Calculated properties

SrCaTa2N2O4 (Pm, No. 6) by PBEsol (remark: doubtful: the cell and its end members may not have kept one structure) -> mixing energy relative to SrTaNO2 and CaTaNO2 in the Pmc21 structure 7.457 meV/atom